At the r²SCAN level, Hf₃Co₈Ga(0001) (No. 160) shows an E_ad (intact H₂O, r2SCAN) of -0.77 eV.
According to r²SCAN, La₂Ni₄Sn₃Ge (No. 115) has a V/N of 19.6 Å3/atom.
According to r²SCAN, Ca₂RuSi₂ (No. 12) has a computed energy gap of 0.00 eV.
According to G₀W₀@r²SCAN, β-Al₂TiO₅ has a computed G₀W₀ quasiparticle band gap of 5.73 eV.